{"compound": "ZnGaGeAs3", "space_group": "C2221", "method": "DD-RSH-CAM with spin-orbit coupling", "theoretical band gap Eg [eV]": 1.2}
{"compound": "Cs2MgTe2", "space_group": "P42/mnm", "method": "HSE06 hybrid DFT", "theoretical band gap Eg [eV]": 1.9}
{"compound": "Ba2WO2N2", "space_group": "P21/c", "method": "HSE06 hybrid DFT", "theoretical band gap Eg [eV]": 4.0}
{"compound": "RuIr3Te8", "space_group": "P-3m1", "method": "r2SCAN meta-GGA", "theoretical band gap Eg [eV]": 0.0}